Calculated properties

| Compound | System | Functional | Remark | Result |
|---|---|---|---|---|
| initially bare 4H-SiC(11-20), after adsorbing 11.2 HCl per nm² | 1.07 nm² cell | r2SCAN+rVV10 | a rebuilt layer, which a real surface needn't reach | mean Bader charge before the modification (surface Si bonded to 1 Cl of the added atoms) 2.77 e; mean Bader charge after the modification (surface Si bonded to 1 Cl of the added atoms) 2.94 e; mean length of the intact back bonds to C before the modification (surface Si bonded to 1 Cl of the added atoms) 1.805 Å; mean length of the intact back bonds to C after the modification (surface Si bonded to 1 Cl of the added atoms) 1.858 Å |
| GaN(0001), with NH2 on three in four of the top Ga atoms and NH3 on the rest, after adsorbing 1.0 HCl per nm² | 1.05 nm² cell | r2SCAN+rVV10 | a rebuilt layer, which a real surface needn't reach; the polar slab has an unscreened field | mean Bader charge before the modification (surface N bonded to 1 H of the added atoms) -1.67 e; mean Bader charge after the modification (surface N bonded to 1 H of the added atoms) -1.49 e; mean length of the intact back bonds to Ga before the modification (surface N bonded to 1 H of the added atoms) 1.944 Å; mean length of the intact back bonds to Ga after the modification (surface N bonded to 1 H of the added atoms) 1.947 Å |
| gold (111) surface, bare before adsorption, with 10.3 × 10¹⁴ F atoms/cm² adsorbed | cell area 0.87 nm² | r2SCAN+rVV10 | a rebuilt layer, which a real surface needn't reach | mean Bader charge before the modification (surface Au bonded to 1 F of the added atoms) -0.03 e; mean Bader charge after the modification (surface Au bonded to 1 F of the added atoms) 0.25 e; mean length of the intact back bonds to Au before the modification (surface Au bonded to 1 F of the added atoms) 2.906 Å; mean length of the intact back bonds to Au after the modification (surface Au bonded to 1 F of the added atoms) 2.927 Å |
| niobium (110) surface, bare before adsorption, with 4.3 × 10¹⁴ N atoms/cm² adsorbed | cell area 0.92 nm² | r2SCAN+rVV10 | - | mean Bader charge before the modification (surface Nb bonded to 1 N of the added atoms) -0.01 e; mean Bader charge after the modification (surface Nb bonded to 1 N of the added atoms) 0.31 e; mean length of the intact back bonds to Nb before the modification (surface Nb bonded to 1 N of the added atoms) 2.840 Å; mean length of the intact back bonds to Nb after the modification (surface Nb bonded to 1 N of the added atoms) 2.885 Å |
| initially clean amorphous Al2O3 after adsorption of 14.4 HCl/nm² | cell area 1.11 nm² | r2SCAN+rVV10 | a rebuilt layer, which a real surface needn't reach; one patch of a glass that a learned potential made | mean Bader charge before the modification (surface Al bonded to 1 Cl of the added atoms) 2.58 e; mean Bader charge after the modification (surface Al bonded to 1 Cl of the added atoms) 2.57 e; mean length of the intact back bonds to O before the modification (surface Al bonded to 1 Cl of the added atoms) 1.788 Å; mean length of the intact back bonds to O after the modification (surface Al bonded to 1 Cl of the added atoms) 1.839 Å |
| rearranged bare-surface C54-TiSi2(001) with 11.5 Br atoms per nm² adsorbed | cell area 1.57 nm² | r2SCAN+rVV10 | a rebuilt layer, which a real surface needn't reach | mean Bader charge before the modification (surface Si bonded to 1 Br of the added atoms) -0.55 e; mean Bader charge after the modification (surface Si bonded to 1 Br of the added atoms) 0.12 e; mean length of the intact back bonds to Si, Ti before the modification (surface Si bonded to 1 Br of the added atoms) 2.550 Å; mean length of the intact back bonds to Si, Ti after the modification (surface Si bonded to 1 Br of the added atoms) 2.675 Å |
| AlN(10-10), with one NH2 on each top Al and one H on each top N, after adsorbing 8.6 HCl per nm² | 0.93 nm² cell | r2SCAN+rVV10 | a rebuilt layer, which a real surface needn't reach | mean Bader charge before the modification (surface N bonded to 1 H of the added atoms) -2.50 e; mean Bader charge after the modification (surface N bonded to 1 H of the added atoms) -2.09 e; mean length of the intact back bonds to Al before the modification (surface N bonded to 1 H of the added atoms) 1.886 Å; mean length of the intact back bonds to Al after the modification (surface N bonded to 1 H of the added atoms) 1.882 Å |
| hydroxylated m-ZrO2(001) (7.5 bridging OH nm⁻²) after exchange of 1.9 OH nm⁻² for Cl | cell area 1.07 nm² | r2SCAN+rVV10 | - | mean Bader charge before the modification (surface Zr bonded to 1 Cl of the added atoms) 2.66 e; mean Bader charge after the modification (surface Zr bonded to 1 Cl of the added atoms) 2.63 e; mean length of the intact back bonds to O before the modification (surface Zr bonded to 1 Cl of the added atoms) 2.139 Å; mean length of the intact back bonds to O after the modification (surface Zr bonded to 1 Cl of the added atoms) 2.130 Å |